formula, space group, system, functional, remark, result
4H-SiC, "P6₃mc, #186", "Si on the C site next to a vanadium substitutional on Si, 4H polytype, charge 0, spin 1/2, on the quasi-cubic site of C and the quasi-cubic site of Si, about C1 symmetry, nucleus: Si with 4 C at 1.86 to 1.94 Å, 2.68 Å from the atom with the most spin", r2SCAN on HSE06 geometries, -, N↑ − N↓ in the atom's Voronoi cell 0.016 electrons
F⁻-mediated splitting of Hf(OH)F₂-OHf(OH)₃ (HfO₂ model cluster) at its Hf–O bond under aqueous conditions, -, "3 additional explicit H₂O, etchant at 1 mol L⁻¹, path starting with binding of the new group at the metal center", LC-ωPBE-D3(BJ)/SMD//B3LYP-D4, "this method missed its lab check; the metal has fewer neighbors than in many solids, so may react far more easily than its film; the metal may hold too few waters; ωB97M-V's barriers on metals are below measured ones; forms with a further bridge, which can be much lower, were left out", activation free energy at 25 °C (largest rise from the reactants or any earlier minimum) 75.0 kJ mol⁻¹; base-10 logarithm of the per-bond Eyring rate in s⁻¹ at 25 °C and an etchant concentration of 1 mol L⁻¹ -0.3
amorphous In-Ga-Zn oxide (In:Ga:Zn = 1:2:1), -, "Zn atom (bonded to 4 O; 3.99 Å from the defect) at an O vacancy holding one H (charge -1; as H on metal; the missing O was bonded to 1 In, 1 Ga and 1 Zn; nearest metals Ga at 1.6 Å, Zn at 1.7 Å, In at 2.5 Å, Zn at 3.2 Å and Ga at 3.2 Å)", r2SCAN, "such values missed their lab check; a learned potential made the glass; metals trap two of the electrons, and in HSE06 such forms are almost never as stable as charge +1", ⁶⁷Zn quadrupolar coupling constant C_Q -20.7 MHz; quadrupolar asymmetry parameter ηQ 0.88
fluorinated monoclinic HfO₂(001) surface with 7.6 bridging F atoms per nm², -, "C atom (in C2H5O; bonded to 2 H, O and C) of reacted Si(OEt)4 (split into C6H15O3Si (on Hf and O) and C2H5O (on Hf)), coverage = 0.95/nm2", PBEsol ΔSCF on r2SCAN+rVV10 geometries, "its lab check passed, but had no case like this; one of several forms of this termination; the surface is metastable, as it has a lower form; other products may be lower", "EB(C 1s) (adsorbate-free surface E_vac = 0, calibrated to one experimental line) 291.46 eV"
"thermal Pt ALD recipe on Pt(111) with Pt(CH₃)₂(cycloocta-1,5-diene) dosed first and CH₃OH second", -, "doses: 10 Pa for 2 s then 100 Pa for 10 s, with 5 s purges, cod: 1,5-cyclooctadiene", a mean-field microkinetic model on optB88-vdW//rev-vdW-DF2 (worse than guessing on published processes), "this model missed its lab check; the precursor already loosens a ligand as it lands; the model has no sink for the precursor's carbon, so any that stays limits growth; no growth of Pt, with solid C favoured; that may be false, as this functional puts deposition too far uphill", net growth per cycle (GPC) of Pt at 100 °C 0.00 atoms/nm²; net growth per cycle (GPC) of Pt at 200 °C 0.00 atoms/nm²; net growth per cycle (GPC) of Pt at 300 °C 0.00 atoms/nm²; net growth per cycle (GPC) of Pt at 400 °C 0.00 atoms/nm²
"SiBr₂N(CH₃)₂ adsorbed on the TiSi₂ (131) facet terminated by silicon and titanium (C54 structure, a axis shortest, c axis longest)", -, -, rev-vdW-DF2, "a bond is so stretched that an adsorbate may be little more than its pieces; some starts fell apart, so it may be short-lived", shortest Si–Ti bond length between adsorbate and surface 2.53 Å; nearest-neighbor distance from adsorbate Si to surface Si 2.77 Å; shortest Br–Ti bond length between adsorbate and surface 2.46 Å; intra-adsorbate C–N bond length 1.46 Å; intra-adsorbate N–Si bond length 1.71 Å; intra-adsorbate Si–Br bond length 2.53 Å
ZnO, -, "S substitutional on O next to a S substitutional on O, charge +1, spin 1/2, about Cs symmetry, nucleus: O with 4 Zn at 1.94 to 1.98 Å, 3.33 Å from the atom with the most spin, mean of 2 alike", HSE06, this charge is never the stable one, ¹⁷O isotropic hyperfine coupling constant -1.17 MHz; A_dip(¹⁷O) (A∥ = A_iso + 2A_dip) -1.32 MHz; eQV_zz/h at the ¹⁷O nucleus -0.77 MHz; electric field gradient asymmetry parameter 0.70; N↑ − N↓ in the atom's Voronoi cell 0.007 electrons; PAW-sphere p spin population of the atom 0.006 electrons
amorphous In-Ga mixed oxide with a molar In-to-Ga ratio of 2:1, -, "Ga atom (bonded to 4 O at 1.82 to 1.94 Å) (the lower in coupling of 2 such), defect-free, melt-quenched sample 5", LAK on r2SCAN geometries, such values missed their lab check; a learned potential made the glass, NQCC C_Q for Ga-71 14.1 MHz
amorphous In-Ga oxide (In:Ga = 1:2), -, "Ga atom (bonded to 4 O; to 5 O without the defect; 2.02 Å from the defect) at an O vacancy (charge +2; the missing O was bonded to 1 In and 2 Ga; nearest metals Ga at 2.0 Å, Ga at 2.3 Å, In at 2.5 Å, Ga at 2.9 Å and Ga at 3.1 Å)", r2SCAN, such values missed their lab check; a learned potential made the glass, NQCC C_Q for Ga-71 15.8 MHz; quadrupolar asymmetry parameter ηQ 0.50
the reaction MoO2I2* → MoOI2* + O* on Mo(110) precovered with 14.3 Al per nm², -, 1.12 nm² cell, RPBE//rev-vdW-DF2, -, TS energy vs. gas-phase reactant -1.95 eV; ΔETS relative to the clean surface (gas-phase reference for both) 1.68 eV
H₂* on Ir(111) at an acac precoverage of 3.1 nm⁻², -, "1.61 nm² cell, acac: acetylacetonate", r2SCAN+rVV10//rev-vdW-DF2, "the layer has a lower arrangement that the search missed; the search may have missed a lower arrangement of the layer; a rough estimate, and no saddle", "E_barrier for adlayer penetration, from the gas phase 0.15 eV"
clean (0001) surface of β-Si₃N₄, -, "surface N atom (bonded to 2 Si, and to Si of the adsorbate; 0.2 Å below the adsorbate-free surface's top heavy atom) beside reacted SiHMe3 (split into C2H7Si (on N and Si) and CH3 (on Si)), coverage = 0.67/nm2", r2SCAN+rVV10, "the surface is metastable, as it has a lower form; other products may be lower", shortest N-Si bond distance 1.75 Å; largest bond length d(N–Si) 1.78 Å; surface–adsorbate N–Si bond length 1.72 Å
A-La₂O₃, -, "N substitutional on O next to interstitial H, charge +1, spin 1/2, on the O site with 6 La at a mean 2.73 Å, about C1 symmetry, nucleus: La with 6 O at 2.28 to 2.69 Å, 1 H at 2.52 Å and 1 N at 2.91 Å, 2.91 Å from the atom with the most spin", DD-PBE0 on HSE06 geometries, this charge is never the stable one, N↑ − N↓ in the atom's Voronoi cell 0.005 electrons
P21/c monoclinic phase of Hf₀.₅Zr₀.₅O₂ with Sr dopants at 3.12% of cation sites and charge-neutralizing O vacancies at 1.56% of sites, -, "εxx = εyy = +2% referred to the polar phase's (001) plane, this phase's own lowest-energy orientation, one SQS realization, Zr₁₆Hf₁₅SrO₆₃", PBEsol, not checked against measurements, energy relative to the polar o-phase (Pca2_1) film -71.1 meV per formula unit
α-SnO, "P4/nmm, #129", "Sn-site vacancy next to interstitial H, charge -1, C1 but nearly Cs symmetry, local vibrational mode: the highest of 3, mainly a stretch of O-H", PBEsol at r2SCAN's lattice, -, harmonic vibrational frequency 3507 cm^-1
trigonal W₂C, "P3̄1m, #162", Sb substitutional on W, RPBE on r2SCAN geometries, not checked against measurements, solution energy of Sb relative to bulk Sb and bulk W 4.37 eV
"breaking of the Al-N bond in a cluster model of AlN, AlCl₂(H₂O)-NHAl(OH)₂(H₂O), on reaction with HF in the aqueous phase", -, "3 additional explicit H₂O, etchant at 1 mol L⁻¹, path starting with binding of the new group at the metal center", PBE0-D3(BJ)/SMD//B3LYP-D4, "this method missed its lab check; the metal has fewer neighbors than in many solids, so may react far more easily than its film; the metal may hold too few waters; ωB97M-V's barriers on metals are below measured ones; forms with a further bridge, which can be much lower, were left out", activation free energy at 25 °C (largest rise from the reactants or any earlier minimum) 49.0 kJ mol⁻¹; base-10 logarithm of the per-bond Eyring rate in s⁻¹ at 25 °C and an etchant concentration of 1 mol L⁻¹ 4.2
cubic GaAl₃P₄, "P4̄3m, #215", "interstitial Ta, ordered phase of the alloy", DD-RSH-CAM, "a lower state may be missing; spin-orbit coupling matters here, and is left out; less sure for a partly filled d or f shell; this method missed its lab check", transition level ε(+/2+) measured from the VBM 1.21 eV; transition level ε(+/2+) measured down from the CBM 1.25 eV; transition level ε(0/+) measured from the VBM 1.89 eV; transition level ε(0/+) measured down from the CBM 0.57 eV
Ta_i in amorphous SiO₂, -, "q = +2 e, Fermi level in mid-gap, arithmetic mean over the global-minimum sites of the cells", r2SCAN, not checked against measurements; a learned potential made the glass, solution energy relative to bulk Ta 4.50 eV; solution energy relative to a free Ta atom -3.42 eV
the reaction Rh(EtCp)(chd)* → Rh(cyclo[CH2CHCHCHCHCH])(EtCp)* + H* on Rh(211) precovered with 1.1 (EtCp) per nm², -, "1.78 nm² cell, chd: 1,3-cyclohexadiene", optB88-vdW//rev-vdW-DF2, the same calculation in rev-vdW-DF2 missed its lab check on clean surfaces' barriers, TS energy vs. gas-phase reactant -2.56 eV; ΔETS relative to the clean surface (gas-phase reference for both) 0.37 eV
reaction HF + Sn(OH)₃(NHSnF₃) → SnF₄ + Sn(OH)₃(NH₂) in aqueous solution, -, "1 mol dm⁻³ in pure water, undissociated forms, no explicit solvent", ωB97M-V/SMD//B3LYP-D4, checked against only a few measurements; the continuum hydrates HF too weakly, Gibbs free energy of reaction at 25 °C -6.5 kJ mol⁻¹; change in electronic energy on reaction 4.7 kJ mol⁻¹
the reaction Si2H6* → SiH3SiH2* + H* on Ru(10-15) precovered with 5.9 Si per nm², -, 1.35 nm² cell, optB88-vdW//rev-vdW-DF2, not checked against measurements; an adsorbate has partly split; an adsorbed state may be short-lived; it may split as it lands, reaction energy with each species adsorbed separately -0.95 eV
monoclinic Ga₂O₃, -, "Cd substitutional on Ga, 6-fold O-coordinated Ga site, mean distance 2.00 Å, total magnetic moment 2 μB for q = +1 and 1 μB for q = 0", DD-r2SCAN, "such barriers missed their lab check, and real ones can be far lower", "nonradiative electron capture barrier in the Marcus approximation, charge state +1 before capture 2.24 eV"
aqueous equilibrium [Mn(SO4)(H2O)5] + SO4²⁻ ⇌ [Mn(SO4)2(H2O)4]²⁻ + H2O, -, "ligand, in any protonation state: sulfate", ωB97M-V/SMD//B3LYP-D4 with no outer waters, this method missed its lab check; the method's mean absolute error on like measurements is 9.3 log units, log K for binding at 25 °C 6.9; standard reaction free energy ΔG° at 25 °C -39.2 kJ mol⁻¹
"amorphous multicomponent oxide with In, Ga and Zn cations in a mole ratio of 3:2:1", -, "O atom (of a hydroxyl; neighbours Zn at 2.05 Å (which has 5 O), In at 2.16 Å (6 O), In at 2.63 Å (6 O); H at 0.975 Å; 0.97 Å from the defect) at interstitial H (charge +1; as a hydroxyl; nearest metals Zn at 2.4 Å, Ga at 2.5 Å, In at 2.6 Å, In at 2.9 Å and Ga at 3.0 Å), 1 eV smearing, energy calibration from the experimental ZnO peak position", LAK with a full core hole on r2SCAN geometries, not checked against measurements; a learned potential made the glass, cross section at the 1st of 2 maxima in the O K-edge NEXAFS spectrum 1.05 Mb; peak absorption cross section at the oxygen K edge (2nd peak out of 2) 1.32 Mb
hydroxyl-covered (0001) face of alpha-Al₂O₃ bearing 15.3 bridged OH groups per square nanometre, -, "surface O atom (bonded to 2 Al, and to Al of the adsorbate; accepting an H bond from O; level with the adsorbate-free surface's top heavy atom) beside the adsorbed product of the step O-AlEt2* + O3 → O-AlEt(CH2CH2-OOOH)* (earlier: AlEt3 monomer binds at O-H and loses Et as C2H6), coverage = 0.73/nm2", PBEsol ΔSCF on r2SCAN+rVV10 geometries, "its lab check passed, but had no case like this; the product may have lower forms", "EB(O 1s) (adsorbate-free surface E_vac = 0, calibrated to one experimental line) 533.92 eV; O 1s core-level shift with respect to the substrate line -0.42 eV"
gaseous TaCl5(PH3), -, name: pentachloro(phosphine)tantalum, CCSD(T)//ωB97X-D3(BJ), not checked against measurements; DFT may falsely share the charge between the ion's pieces, adiabatic ionization energy (cation is a weakly bound complex of fragments) 9.50 eV
"amorphous multicomponent oxide with In, Ga and Zn cations in a mole ratio of 4:2:3", -, "O atom (bonded to 3 In; 3.07 Å from the defect) at an O vacancy holding one H (charge -1; as H on metal; the missing O was bonded to 1 In, 1 Ga and 2 Zn; nearest metals Ga at 1.7 Å, Zn at 1.9 Å, Zn at 1.9 Å, In at 2.6 Å and Ga at 3.2 Å)", LAK on r2SCAN geometries, "such values missed their lab check; a learned potential made the glass; metals trap two of the electrons, and in HSE06 such forms are almost never as stable as charge +1", electric quadrupole coupling constant C_Q of the O-17 nucleus 5.52 MHz
theta-TaN(0001) terminated by Ta, -, "ordered monolayer of the carboxylic acid C13H26O2 (R-COOH → RCOO* + ½ H2, R = dodecyl), Γ = 5.38 molecules nm⁻², 2/cell", rev-vdW-DF2, "not checked against measurements; the uncoated surface has a lower, rebuilt form; a carboxylate has bent over, and binds through its carbon too", "ΔE_rxn per molecule (vs uncoated surface + gas, negative if favourable) -3.72 eV; area-normalized reaction energy with respect to the uncoated substrate and the vapor (negative values favorable) -20.0 eV/nm²"
SiH₃SiHSiH₃* decomposition to SiH₃SiH* and SiH₃* over the Si-terminated (210) facet of TiSi (lattice parameters ordered b < c < a), -, -, rev-vdW-DF2, this method missed its lab check; an adsorbate has partly split, reaction barrier measured from the adsorbed reactant 0.47 eV
amorphous In-Ga mixed oxide with a molar In-to-Ga ratio of 1:5, -, "Ga atom (bonded to 4 O; 3.71 Å from the defect) (the higher in coupling of 2 such) at interstitial H (charge +1; as a hydroxyl; nearest metals Ga at 2.5 Å, Ga at 2.6 Å, In at 2.8 Å, Ga at 2.8 Å and In at 2.9 Å)", LAK on r2SCAN geometries, such values missed their lab check; a learned potential made the glass, NQCC C_Q for Ga-71 7.8 MHz
amorphous Ga-Zn oxide (Ga:Zn = 1:1), -, "O atom (bonded to 3 Ga; 3.69 Å from the defect) at interstitial H (charge -1; as H on metal; nearest metals Ga at 1.6 Å, Zn at 2.1 Å, Ga at 2.9 Å, Zn at 3.0 Å and Zn at 3.3 Å)", r2SCAN, "not checked against measurements; a learned potential made the glass; usually not the lowest form at this charge; without the cell's charged background, about 0.2 eV higher per unit of positive charge; with the core hole its sign may differ", initial-state O 1s core-level binding energy shift relative to the O average in the defect-free film -0.03 eV; defect-induced initial-state shift in the O 1s binding energy of the same atom -0.08 eV